compound  symmetry  method  result
Cr-Fe-Ir compound CrFeIr2  Pmmm, no. 47  r²SCAN  nearest neighbours (Fe–Ir) 2.63 Å; nearest neighbours (Cr–Ir) 2.65 Å
rubidium mercury beryllium fluoride (RbHgBeF6)  C2, no. 5  r²SCAN  nearest neighbours (Be–F) 1.54 Å; nearest neighbours (Hg–F) 1.99 Å; nearest neighbours (Rb–F) 2.84 Å
lanthanum titanium germanide (LaTiGe)  P4/nmm, no. 129  r²SCAN  nearest neighbours (Ti–Ge) 2.72 Å; nearest neighbours (La–Ge) 3.15 Å
cobalt manganese sulfide (Co5MnS8)  F-43m, no. 216  r²SCAN  nearest neighbours (Co–S) 2.26 Å; nearest neighbours (Mn–S) 2.31 Å
Sc2AsBrCl  P3m1, no. 156  r2SCAN+rVV10  nearest neighbours (Sc–As) 2.65 Å; nearest neighbours (Sc–Cl) 2.66 Å; nearest neighbours (Sc–Br) 2.77 Å
NaFe3Br9  Cc  r2SCAN+U+rVV10  nearest neighbours (Fe–Br) 2.30 Å; nearest neighbours (Na–Br) 2.86 Å
Sc-Mn-Al compound ScMn5Al7  Imm2, no. 44  r²SCAN  nearest neighbours (Mn–Mn) 2.51 Å; nearest neighbours (Mn–Al) 2.53 Å; nearest neighbours (Sc–Al) 2.92 Å
potassium copper nickel fluoride (K3Cu2NiF9)  C2, no. 5  r2SCAN+U  nearest neighbours (Cu–F) 1.88 Å; nearest neighbours (Ni–F) 1.96 Å; nearest neighbours (K–F) 2.72 Å